Calculated properties

reaction Ru(dmpd)2(g) + 7/6 O2(g) → Ru(s) + 11/6 Hdmpd(g) + 7/6 CO2(g), Hdmpd: 2,4-dimethyl-1,3-pentadiene, dmpd: 2,4-dimethylpentadienyl by ωB97M-V with measured sublimation enthalpies (remark: this method missed its lab check) -> reaction enthalpy at 298 K -6.17 eV
reaction Ni(acac)2(g) + 4/3 Al(CH3)3(g) → Ni(s) + 4/3 Al(acac)(CH3)2(g) + 2/3 CH3C(CH2)OH(g) + 7/6 C2H4(g) + 1/3 CO2(g), acac: acetylacetonate by ωB97M-V with measured sublimation enthalpies (remark: this method missed its lab check) -> reaction enthalpy at 298 K -2.38 eV
reaction Rh(MeCp)(chd)(g) + 12 HCOOH(g) → Rh(s) + C6H6(g) + 18 CO(g) + 21/2 H2(g) + 6 H2O(g), chd: 1,3-cyclohexadiene by ωB97M-V with measured sublimation enthalpies (remark: this method missed its lab check) -> reaction enthalpy at 298 K 10.70 eV
reaction 1/2 [Cu(Me-amd)]2(g) + 1/2 H2(g) → Cu(s) + HMe-amd(g), HMe-amd: N,N'-dimethylacetamidine, Me-amd: N,N'-dimethylacetamidinate by ωB97M(2) with measured sublimation enthalpies (remark: the same calculation in ωB97M-V missed its lab check) -> reaction enthalpy at 298 K -0.28 eV
reaction MoOCl4(g) + 3 SiH3CH3(g) → MoSi2(s) + SiCl4(g) + CO(g) + 5 H2(g) + 2 CH4(g) by ωB97M-V with measured sublimation enthalpies and rev-vdW-DF2's formation energy of the solid (remark: this method missed its lab check) -> reaction enthalpy at 298 K -4.51 eV
reaction Pt(CH3)3Cp(g) + 8 (CH3)2NNH2(g) → Pt(s) + 8 CH3NCH2(g) + 8 HCN(g) + 15 H2(g) by ωB97M-V with measured sublimation enthalpies (remark: this method missed its lab check) -> reaction enthalpy at 298 K 9.67 eV
reaction 2 WOCl4(g) + 3 HCHO(g) → W(s) + WO2Cl2(g) + 3 CO(g) + 6 HCl(g) by ωB97M(2) with measured sublimation enthalpies (remark: the same calculation in ωB97M-V missed its lab check) -> reaction enthalpy at 298 K 1.18 eV
reaction Sc(MeCp)3(g) + SiH3CH3(g) → ScSi(s) + 3 cyclo[C(CH2)CHCHCHCH](g) + 5/2 H2(g) + CH4(g) by CCSD(T) with measured sublimation enthalpies and rev-vdW-DF2's formation energy of the solid -> reaction enthalpy at 298 K 5.06 eV
the reaction Al(C2H5)3(g) + RuO4(g) → RuAl(s) + 3/2 C2H4(g) + 3/2 C2H6(g) + 2 O2(g) by CCSD(T) with measured sublimation enthalpies and rev-vdW-DF2's formation energy of the solid -> reaction enthalpy at 298 K 0.96 eV
the reaction Ir(CH2CHCH2)3(g) → Ir(s) + 3 CH2CCH2(g) + 3/2 H2(g) by ωB97M(2) with measured sublimation enthalpies (remark: the same calculation in ωB97M-V missed its lab check) -> reaction enthalpy at 298 K 4.23 eV
reaction Ni(iPr-amd)2(g) + 2 Al(CH3)2Cl(g) + 1/2 H2(g) → NiAl(s) + Al(CH3)Cl2(g) + 2 CH3CH(CH3)NC(CH3)NC(CH3)CH3(g) + 3 CH4(g), iPr-amd: N,N'-diisopropylacetamidinate by ωB97M-V with measured sublimation enthalpies and rev-vdW-DF2's formation energy of the solid (remark: this method missed its lab check) -> reaction enthalpy at 298 K -2.20 eV
the reaction MoCp(CO)2(NO)(g) + 8/3 O3(g) → Mo(s) + 4 CO2(g) + 3 CO(g) + 5/2 H2(g) + 1/2 N2(g) by ωB97M(2) with measured sublimation enthalpies (remark: the same calculation in ωB97M-V missed its lab check) -> reaction enthalpy at 298 K -21.78 eV